Simulation summary

| Compound | Symmetry | System | Functional | Result |
|---|---|---|---|---|
| Sr0.25Ba0.75NbO3 | Pm-3m | random alloy | DFT (r2SCAN) | average nearest-neighbor distance d(Sr–O) 2.86 Å; average nearest-neighbor distance d(Ba–O) 2.90 Å |
| AgGa(S0.896Se0.104)2 | I-42d | configurationally random alloy | DFT (r2SCAN) | average nearest-neighbor distance d(Ag–S) 2.56 Å; average nearest-neighbor distance d(Ag–Se) 2.66 Å; average nearest-neighbor distance d(Ga–S) 2.29 Å; average nearest-neighbor distance d(Ga–Se) 2.40 Å |
| Cu2Hg0.75Fe0.25SiS4 | Pmn21 | configurationally random alloy | DFT (r2SCAN) | average nearest-neighbor distance d(Hg–S) 2.57 Å; average nearest-neighbor distance d(Fe–S) 2.36 Å |
| SrAg0.233Cu0.767SF | P4/nmm | configurationally random alloy | DFT (r2SCAN) | mean nearest-neighbour Ag–Ag distance 2.95 Å; average nearest-neighbor distance d(Ag–Cu) 2.94 Å; average nearest-neighbor distance d(Ag–S) 2.62 Å; mean nearest-neighbour Cu–Cu distance 2.75 Å; average nearest-neighbor distance d(Cu–S) 2.47 Å |